Calculated properties

| compound | space group | functional | ΔH_f [eV/atom] |
|---|---|---|---|
| Y₃SiSe₂ | Immm, #71 | DFT-r2SCAN | -1.75 |
| HgNp(PO₄)₂ | C2/m, #12 | DFT-r2SCAN | -2.43 |
| NiPd₈Al₂ | Immm, #71 | DFT-r2SCAN | -0.43 |
| BaAg₂SnGe | I4mm, #107 | DFT-r2SCAN | -0.39 |
| PdCu₄Al₂ | I4/mmm, #139 | DFT-r2SCAN | -0.33 |
| Cs₃NpCl₆ | C2/m, #12 | r2SCAN+rVV10 | -2.40 |
| AgIr2F11 | I4/mcm | DFT-r2SCAN | -1.58 |
| RbTlCaI4 | I4mm | r2SCAN+rVV10 | -1.41 |
| NbNi₂Ir | P4/mmm, #123 | DFT-r2SCAN | -0.40 |
| YIr₂B₂C | I4/mmm, #139 | DFT-r2SCAN | -0.64 |
| Bi₂Sn₃Te₆ | R3m, #160 | r2SCAN+rVV10 | -0.25 |
| YHfCu6 | Pmm2 | DFT-r2SCAN | -0.13 |
| Mn2Si | P63/mmc | DFT-r2SCAN | -0.26 |
| Mo₂Zn | P3̄m1, #164 | DFT-r2SCAN | 0.06 |
| Li₂AgSbBr₆ | R3, #146 | r2SCAN+rVV10 | -1.03 |
| Cs₃MnS₃ | Cmce, #64 | r2SCAN+rVV10 | -1.28 |
| TiVCrFe | P4mm | DFT-r2SCAN | -0.06 |
| CuZnGa₆ | C2/m, #12 | DFT-r2SCAN | 0.03 |
| Lu₂PoO₂ | I4/mmm, #139 | DFT-r2SCAN | -3.04 |
| half-Heusler HfPtSn | - | DFT-r2SCAN | -1.08 |
| TiMnSi | P6̄2m, #189 | DFT-r2SCAN | -0.67 |
| Yb₅Fe₄Al₁₇Si₆ | P4/mmm, #123 | DFT-r2SCAN | -0.30 |
| Y2MgPtO6 | P21/c | DFT-r2SCAN | -2.78 |
| La₃MgAg | Cmcm, #63 | DFT-r2SCAN | -0.11 |
| MgRh₂Si₂ | I4/mmm, #139 | DFT-r2SCAN | -0.75 |
| Ti₃Fe₂Ni | P4/mmm, #123 | DFT-r2SCAN | -0.27 |
| Pa2NiSi3 | Pmm2 | DFT-r2SCAN | -0.67 |
| Cs₂NaGdI₆ | Fm3̄m, #225 | r2SCAN+rVV10 | -1.67 |
| Lu₂GeO₅ | C2/c, #15 | DFT-r2SCAN | -3.14 |
| AuSiF₆ | P1̄, #2 | DFT-r2SCAN | -2.45 |
| Rb₃NaAg₂Bi₂ | Pm, #6 | r2SCAN+rVV10 | -0.35 |
| ZrTi₂Ni₃PdAs₄ | Pm, #6 | DFT-r2SCAN | -0.79 |